First-principles data

monoclinic Zn2SnGeN4 (Pc) was studied in r²SCAN, where its G-modulus equals 84 GPa and its Young's modulus of elasticity equals 216 GPa.
monoclinic Nb3Rh7 (C2/m) was studied in r²SCAN, where its electrical resistivity of a square nanowire 8 nm wide at 300 K (r2SCAN, with any SOC correction) equals 36.6 uOhm cm, its τ_Drude (300 K, r2SCAN, SOC-corrected where applicable) equals 10.4 fs, its phonon-limited resistivity at 77 K from the Ziman formula (r2SCAN, including any spin-orbit correction) equals 4.14 uOhm cm, its bare plasma frequency from the r2SCAN functional, after any correction for spin-orbit effects equals 4.04 eV, its temperature coefficient of the phonon-limited resistivity at 300 K (r2SCAN, with any spin-orbit correction) equals 0.364 % per K and its ratio of the resistivity along the least conductive direction to that along the most conductive equals 1.91.
Within TASK, tetragonal LiCuGa2S4 (I-4) is found to have a calculated bandgap energy of 2.76 eV.
trigonal NaMn3S6 (P-3m1) was studied in r²SCAN, where its G-modulus equals 20 GPa and its Young's modulus of elasticity equals 49 GPa.
Within HSE, cubic HfOS (P213) is found to have a calculated bandgap energy of 3.99 eV.
Within r²SCAN, orthorhombic Au3In2Ga (Cmcm) is found to have an electrical resistivity due to phonon scattering at 300 K in the direction of highest conductivity, calculated with r²SCAN of 14.93 uOhm cm.
Sr2IrGa (Amm2) was studied in r²SCAN, where its magnetic moment per atom equals 0.00 μB per atom.
monoclinic Ca2FePtO6 (P21/c) was studied in r2SCAN+U, where its mass per unit volume equals 6.23 g/cm^3, its E_hull (compound itself excluded from the hull) equals 21 meV atom⁻¹ and its density of states at the Fermi level equals 0.50 per eV per atom.
trigonal BaCa2O3 (P-3m1) (temperature: 300) was studied in HSE, where its component of the lattice thermal conductivity tensor along c at 300 K (DFT-HSE06, BTE) equals 3.28 W/(m K).
Within r2SCAN+U, triclinic LuWO4 (P-1) is found to have a magnetic moment per atom of 0.00 μB per atom.
Within DD-r2SCANH with spin-orbit coupling, rhombohedral BaMg2(PO4)2 (R-3) is found to have a calculated bandgap energy of 9.72 eV.
Within r²SCAN, MnFe3Ga2 (C2/c) is found to have a volume of 12.6 A^3/atom.